First-principles data

V_O with NH added, near the amorphous HfO2/amorphous SiO2 interface, 0.3 angstroms inside the HfO2 (amorphous) from interface 1 / TASK (remark: one site in one model; a metastable level in HSE06; the glass itself may hold the carrier; the same calculation in HSE06 missed its lab check) / (+2/+1) charge transition level above the VBM of amorphous HfO2 0.31 eV / (+1/0) charge transition level above the VBM of amorphous HfO2 0.30 eV / (0/-1) charge transition level above the VBM of amorphous HfO2 5.01 eV